{"compound": "Y6PtIn2", "space_group": "P-62m", "system": "neutral O interstitial, 27-atom cell", "method": "DFT-r2SCAN", "near-Fermi-level density of states (DOS, window half-width ≈ 0.4 eV) [states/eV per atom]": 1.068}
{"compound": "HfZr4In", "space_group": "P2/m", "method": "DFT-PBEsol", "near-Fermi-level density of states (DOS, window half-width ≈ 0.4 eV) [states/eV per atom]": 1.129, "modulus of rigidity (Hill average) [GPa]": 36.97, "VRH Young's modulus [GPa]": 99.15, "Poisson's ratio (Hill)": 0.341, "longitudinal wave speed c_L in a polycrystal [km/s]": 4.276, "polycrystalline transverse sound velocity [km/s]": 2.100}
{"compound": "6R-TaSe2", "space_group": "R3m", "system": "Pt substituting for Ta (site 1 of 2), 1 in 8", "method": "r2SCAN+D3(BJ)", "near-Fermi-level density of states (DOS, window half-width ≈ 0.4 eV) [states/eV per atom]": 0.498}
{"compound": "Si3C2Sn", "space_group": "P3m1", "method": "DFT-HSE06", "near-Fermi-level density of states (DOS, window half-width ≈ 0.4 eV) [states/eV per atom]": 0.076}
{"compound": "InPt9TiHf", "space_group": "I4/mmm, no. 139", "method": "DFT (LDA)", "near-Fermi-level density of states (DOS, window half-width ≈ 0.4 eV) [states/eV per atom]": 0.419}
{"compound": "W3NbS7Se", "space_group": "P3m1, no. 156", "method": "r2SCAN+D3(BJ)", "near-Fermi-level density of states (DOS, window half-width ≈ 0.4 eV) [states/eV per atom]": 0.204}
{"compound": "GaCoRuTa", "space_group": "F-43m, no. 216", "system": "neutral gallium antisite on the ruthenium site (Ga_Ru), supercell of 32 atoms", "method": "r2SCAN+rVV10", "near-Fermi-level density of states (DOS, window half-width ≈ 0.4 eV) [states/eV per atom]": 0.347, "spin polarization near the Fermi level [%]": 76.81, "total spin moment per cell [μB]": 9.004, "largest on-site spin moment [μB]": 1.318}
{"compound": "Rh2Sc3Mg3", "space_group": "P-62m, no. 189", "system": "neutral scandium antisite on the magnesium site (Sc_Mg), supercell of 24 atoms", "method": "DFT-r2SCAN", "near-Fermi-level density of states (DOS, window half-width ≈ 0.4 eV) [states/eV per atom]": 0.724}
{"compound": "InRh8Ca3", "space_group": "Cm, no. 8", "system": "neutral calcium antisite on the rhodium site (Ca_Rh) (site 4 of 4), supercell of 36 atoms", "method": "DFT-PBEsol", "near-Fermi-level density of states (DOS, window half-width ≈ 0.4 eV) [states/eV per atom]": 0.918}
{"compound": "CaY2SnN", "space_group": "P4/mmm", "system": "neutral N interstitial, 30-atom cell", "method": "DFT-HSE06", "near-Fermi-level density of states (DOS, window half-width ≈ 0.4 eV) [states/eV per atom]": 0.305}
{"compound": "PdNi4In", "space_group": "F-43m", "system": "Sn substituting for In, 1 in 4", "method": "MS-B86bl", "near-Fermi-level density of states (DOS, window half-width ≈ 0.4 eV) [states/eV per atom]": 1.049}
{"compound": "IrTa7", "space_group": "Pm-3, no. 200", "system": "neutral oxygen interstitial (O_i), supercell of 32 atoms", "method": "DFT-PBEsol", "near-Fermi-level density of states (DOS, window half-width ≈ 0.4 eV) [states/eV per atom]": 0.812}
{"compound": "double perovskite IrLaBa2O6", "space_group": "R-3, no. 148", "method": "HSEsol", "near-Fermi-level density of states (DOS, window half-width ≈ 0.4 eV) [states/eV per atom]": 0.018, "largest on-site spin moment [μB]": 1.063}
{"compound": "Pd2Au5Ag", "space_group": "Pbam", "system": "Cu substituting for Au (site 1 of 3), 1 in 20", "method": "BLYP", "near-Fermi-level density of states (DOS, window half-width ≈ 0.4 eV) [states/eV per atom]": 0.318}
{"compound": "ZnAg5Mg", "space_group": "P4/mmm, no. 123", "method": "DFT (LDA)", "near-Fermi-level density of states (DOS, window half-width ≈ 0.4 eV) [states/eV per atom]": 0.312}
{"compound": "GaNb3C", "space_group": "Cmcm, no. 63", "system": "titanium at the niobium position (Ti_Nb) (14-fold site), on 1 of 18 sublattice sites", "method": "optPBE-vdW", "near-Fermi-level density of states (DOS, window half-width ≈ 0.4 eV) [states/eV per atom]": 0.472}
{"compound": "W7Ti", "space_group": "P4/mmm, no. 123", "method": "DFT-r2SCAN", "near-Fermi-level density of states (DOS, window half-width ≈ 0.4 eV) [states/eV per atom]": 0.408}
{"compound": "Al2Np", "space_group": "Fd-3m, no. 227", "system": "neutral nitrogen interstitial (N_i), supercell of 24 atoms", "method": "DFT (LDA)", "near-Fermi-level density of states (DOS, window half-width ≈ 0.4 eV) [states/eV per atom]": 1.613, "spin polarization near the Fermi level [%]": 22.42, "total spin moment per cell [μB]": 13.98, "largest on-site spin moment [μB]": 1.625}
{"compound": "WCs2ClBr5", "space_group": "I4mm, no. 107", "method": "DFT (LDA)", "near-Fermi-level density of states (DOS, window half-width ≈ 0.4 eV) [states/eV per atom]": 0.841}
{"compound": "Ir8W", "space_group": "I4/mmm, no. 139", "system": "copper at the iridium position (Cu_Ir) (next to 11 Ir and 1 W), on 1 of 24 sublattice sites", "method": "vdW-DF2", "near-Fermi-level density of states (DOS, window half-width ≈ 0.4 eV) [states/eV per atom]": 0.978}
{"compound": "discandium carbide", "space_group": "P-3m1, no. 164", "system": "lanthanum at the scandium position (La_Sc), on 1 of 18 sublattice sites", "method": "DFT-HSE06", "near-Fermi-level density of states (DOS, window half-width ≈ 0.4 eV) [states/eV per atom]": 0.563}
{"compound": "SrMg2Ir4Si4", "space_group": "I-42m", "system": "neutral Mg vacancy, 33-atom cell", "method": "DFT-r2SCAN", "near-Fermi-level density of states (DOS, window half-width ≈ 0.4 eV) [states/eV per atom]": 0.374}
{"compound": "ZnCu3", "space_group": "I4/mmm, no. 139", "method": "SCAN+rVV10", "near-Fermi-level density of states (DOS, window half-width ≈ 0.4 eV) [states/eV per atom]": 0.267}
{"compound": "BiY3Te2", "space_group": "C2/m, no. 12", "method": "HISS", "near-Fermi-level density of states (DOS, window half-width ≈ 0.4 eV) [states/eV per atom]": 0.411}
{"compound": "HfNb5C4", "space_group": "P-1", "method": "DFT-HSE06", "near-Fermi-level density of states (DOS, window half-width ≈ 0.4 eV) [states/eV per atom]": 0.311}
{"compound": "Al5CuMn4", "space_group": "P4/mmm, no. 123", "method": "DFT-PBEsol", "near-Fermi-level density of states (DOS, window half-width ≈ 0.4 eV) [states/eV per atom]": 0.538, "spin polarization near the Fermi level [%]": -33.29, "largest on-site spin moment [μB]": 2.263}
{"compound": "Zr3Ge", "space_group": "P1, no. 1", "system": "neutral zirconium self-interstitial (Zr_i), supercell of 32 atoms", "method": "r2SCAN+D3(BJ)-ATM", "near-Fermi-level density of states (DOS, window half-width ≈ 0.4 eV) [states/eV per atom]": 0.849}
{"compound": "GaZnPdSr", "space_group": "R3m, no. 160", "system": "neutral vacant palladium site (Vac_Pd), supercell of 32 atoms", "method": "vdW-DF2", "near-Fermi-level density of states (DOS, window half-width ≈ 0.4 eV) [states/eV per atom]": 0.514}
{"compound": "IrGe4", "space_group": "P3121, no. 152", "method": "HISS", "near-Fermi-level density of states (DOS, window half-width ≈ 0.4 eV) [states/eV per atom]": 0.162}
{"compound": "Al4RhSrSi2", "space_group": "P4/mmm, no. 123", "method": "r2SCAN+SOC", "near-Fermi-level density of states (DOS, window half-width ≈ 0.4 eV) [states/eV per atom]": 0.218}
{"compound": "Sc3C2Sb", "space_group": "P63/mmc, no. 194", "system": "hafnium at the scandium position (Hf_Sc) (3-fold site), on 1 of 18 sublattice sites", "method": "optB88-vdW", "remark": "doubtful: the cells may differ in a second way, such as a distortion that only some of them made, so their differences needn't come from the stated change", "near-Fermi-level density of states (DOS, window half-width ≈ 0.4 eV) [states/eV per atom]": 0.398}
{"compound": "Cu3TiS4", "space_group": "P-43m, no. 215", "system": "neutral copper self-interstitial (Cu_i), supercell of 32 atoms", "method": "GAM", "near-Fermi-level density of states (DOS, window half-width ≈ 0.4 eV) [states/eV per atom]": 0.669}